Formula  Symmetry  Functional  Remark  ω_max(Γ) [cm^-1]
LuAlC  Cmcm, #63  DFT (PBEsol)  without LO-TO splitting  631
ScMn₂In₄  I4/mmm, #139  MACE-MPA-0 (machine-learned potential)  without LO-TO splitting  190
TlPbBr₃  R3̄c, #167  PET-OMAD-S (machine-learned potential)  without LO-TO splitting  152
MnCo₂Al₃  I4/mmm, #139  DFT (PBEsol)  without LO-TO splitting  426